Simulation summary

HISS run on P on Si's site near the interface of SiO2 on Si(001) (model 3), z = 3.4 Å into Si, with z = 0 at interface 1 (remark: one site in one model; shallow levels aren't counted) finished: equilibrium charge state at E_F = E_VBM of Si = 1 e, thermodynamically stable charge state for E_F at the Si CBM = 0.00 e
TASK run on interstitial H near the interface of ZrO2/SiO2 on Si(001), 1.3 Å into the amorphous SiO2 from interface 1, the upper (001) face of Si against SiO2, bonded to 1 O at charge +1, bonded to 1 Si at charge -1 (remark: one site in one model; shallow levels aren't counted; its rebonding leaves an atom further out short of a bond; its depth differs with its charge) finished: equilibrium charge state at E_F = E_VBM of Si = 0.00 e, thermodynamically stable charge state for E_F at the Si CBM = -1 e
DFT-HSE06 run on H interstitial near the Si(001) interface with Si4O5N2, 1.3 Å into Si from interface 1, 1 N bond(s) at q = +1, 1 Si bond(s) at q = -1 (remark: one site in one model; shallow levels aren't counted; its depth differs with its charge) finished: equilibrium charge state at E_F = E_VBM of Si = 1 e, thermodynamically stable charge state for E_F at the Si CBM = -1 e
HISS run on H interstitial near the Si(001) interface with Si2N2O, 2.7 Å into Si from interface 1, 1 N bond(s) at q = +1, 1 Si bond(s) at q = -1 (remark: one site in one model; shallow levels aren't counted; its depth differs with its charge) finished: equilibrium charge state at E_F = E_VBM of Si = 1 e, thermodynamically stable charge state for E_F at the Si CBM = -1 e
TASK run on O-vacancy–2H complex near the interface of a HfO2 overlayer on Si(001), depth 6.5 Å into a-HfO2 above interface 1, the upper Si(001) face (remark: one site in one model; shallow levels aren't counted) finished: equilibrium charge state at E_F = E_VBM of Si = 2 e, thermodynamically stable charge state for E_F at the Si CBM = 0.00 e
HISS run on O-vacancy–2H complex near the interface of a HfSiO4 overlayer on Si(001), depth 0.4 Å into a-HfSiO4 above interface 1, the upper Si(001) face (remark: one site in one model; shallow levels aren't counted; the passivant doesn't stay bonded at the defect; its depth differs with its charge) finished: equilibrium charge state at E_F = E_VBM of Si = 2 e, thermodynamically stable charge state for E_F at the Si CBM = 0.00 e
HISS run on N on the Si site near the interface of Si3N4 on Si(001), z = 9.0 Å into Si, with z = 0 at interface 2 (remark: one site in one model; shallow levels aren't counted) finished: equilibrium charge state at E_F = E_VBM of Si = 1 e, thermodynamically stable charge state for E_F at the Si CBM = -1 e
HISS run on O vacancy near an interface of the Hf0.5Zr0.5O2/SiO2/Si(001) stack, 3.6 Å into the amorphous Hf0.5Zr0.5O2 from interface 2, the first interface of SiO2 with Hf0.5Zr0.5O2, at a site bonded to 1 Hf + 3 Zr (remark: one site in one model; shallow levels aren't counted; the defect moves or rebonds away from this site; a lower structure may be missing) finished: equilibrium charge state at E_F = E_VBM of Si = 2 e, thermodynamically stable charge state for E_F at the Si CBM = 0.00 e